Computed values

Q: What does r2SCAN give for Al1 Ca2 Ir1 O6 (space group C2/m) (constrained to the Ca$_2$IrGaO$_6$ lattice)?
A: The magnetic moment per atom is 0.20 μB per atom.

Q: What does rMS-RPBEl give for C4H6N2Te2Pb (space group Pmmn) (at 1 GPa)?
A: The calculated E$_g$^dir is 1.853 eV.

Q: What does r2SCAN give for Br6 Mg1 V1 (space group R-3) (+1.5% biaxial strain parallel to (0001))?
A: The lattice constant a is 6.563 Å, the lattice parameter c is 17.34 Å, the theoretical density is 4.271 g/cc, the average distance from each atom to its closest neighbor is 2.521 Å, the shortest center-to-vertex distance in the Mg coordination polyhedron is 2.686 Å and the distance from magnesium to the furthest atom in its first coordination sphere is 2.686 Å.

Q: What does PBEsol give for Co1 Si1 Ti1 (space group Pnma)?
A: The density of electronic states g(E) within roughly 0.4 eV on either side of the Fermi level is 0.766 states/eV per atom.

Q: What does SevenNet-0 (machine-learned potential) give for Ga2NAs (space group R3m)?
A: The volume per atom is 17.9 Å^3/atom.

Task: estimate the RPA@r²SCAN result for Ba2SrSb2 (space group P-3m1) (remark: doubtful: it includes the strain energy of another functional's geometry).
Answer: formation energy per atom -1.18 eV per atom

Q: What does SevenNet-l3i5 (machine-learned potential) give for Cu6 Lu1 O8 (space group Fm-3m)?
A: The arithmetic mean of the Voigt and Reuss shear moduli is 34.43 GPa, the E$_{VRH}$ is 95.47 GPa, the second-order elastic constant C$_{11}$ is 182.0 GPa, the second-order elastic constant C$_{12}$ is 119.3 GPa, the second-order elastic constant C$_{44}$ is 36.61 GPa and the VRH Poisson's ratio is 0.387.

Task: estimate the HSE06 result for ScTiNi (space group Pnma).
Answer: volume per atom 16.7 Å^3/atom

Task: estimate the r2SCAN result for BAl2Sb2As (space group P3m1).
Answer: bulk modulus K 63 GPa

Q: What does HSE12s give for a sheet of WMoO6 (+1.6% biaxial strain in its plane) (remark: doubtful)?
A: The ionization potential is 9.68 eV.

Q: What does PBEsol give for ordered AlSb$_{0.875}$As$_{0.125}$ (space group Fmm2)?
A: The reciprocal of the direction-averaged inverse hole effective mass is 0.179 m₀, the arithmetic mean of the Voigt and Reuss shear moduli is 29.78 GPa, the E$_{VRH}$ is 75.81 GPa, the VRH Poisson's ratio is 0.273 and the hardness (Vickers, empirical estimate) is 4.496 GPa.

Task: estimate the HLE17 result for NiAs-type NbS (space group P63/mmc) (+3% uniaxial strain along [1-100]).
Answer: calculated band gap E$_g$ 0.00 eV